Computed values

When a neutral Se-on-S antisite (site 2 of 2) in Hf4S2Se5Te [P3m1] (48-atom cell) is calculated with HSEsol, the density of states within about 0.4 eV of the Fermi energy is 0.103 states/eV per atom.

When MoVSe4 [Pmma] is calculated with GGA-PBEsol (remark: doubtful: it includes the strain energy of another functional's geometry), the ΔHf is -0.66 eV/atom.

When a neutral Sc(Sr) center (site 2 of 2) in intermetallic Sr3ScIn12 [#123] (supercell size: 32 atoms) is calculated with GGA-PBEsol, the density of states within about 0.4 eV of the Fermi energy is 0.519 states/eV per atom.

We ran r²SCAN on a neutral H interstitial in Ti2Te [I4/mmm] (27-atom cell) and found that its density of states within about 0.4 eV of the Fermi energy is 0.787 states/eV per atom.

We ran r²SCAN+SOC on the (100) surface of LaY4P5 [Immm] (8.0 Å film) and found that its surface energy σ is 1.46 J/m².

We ran TASK on KClF6 [R-3] (remark: doubtful) and found that its me* is 4.29 m_e.

We ran HSE on Sr substituting for Ba in Ba4Sb3 [I-43d] (1 in 16) (remark: doubtful: it includes the strain energy of another functional's geometry) and found that its energy of substitution is 0.17 eV.

We ran r²SCAN on In substituting for Sn (site 1 of 3) in Sr2Cu3ZnSn4 [C222] (1 in 12) and found that its density of states within about 0.4 eV of the Fermi energy is 0.341 states/eV per atom.

When the intermetallic Hf4Ru3Ir(100) surface [#139] (4.6 Å thick film) is calculated with r²SCAN, the average nearest-neighbour interatomic distance is 2.636 Å, the separation of the film's two opposite outermost atomic planes is 2.244 Å and the minimum distance between any two atoms is 2.627 Å.

When Sn2In6Ag2AuCu5 [#42] is calculated with GGA-PBEsol (remark: doubtful), the density of states within about 0.4 eV of the Fermi energy is 0.303 states/eV per atom.

When the intermetallic MoCu5(110) surface [#123] (9.0 Å thick film) is calculated with r²SCAN, the workfunction is 4.39 eV.

When Co substituting for Pt in MnPt2Sn4 [R-3m] (1 in 8) is calculated with vdW-DF-C09, the density of states within about 0.4 eV of the Fermi energy is 0.421 states/eV per atom, the spin polarisation in the vicinity of the Fermi level is -12.44 %, the net spin magnetization integrated over the cell is 14.14 Bohr magnetons and the maximum site-projected spin moment is 3.563 Bohr magnetons.